First-principles data

At the DFT-r2SCAN level, Ce1 Co1 Eu1 H6 (F-43m, cubic) shows a V/N of 10.5 Å3/atom.

According to r²SCAN+rVV10, Bi3 Se6 Y1 (P21/m, monoclinic) has a calculated energy band gap of 1.13 eV.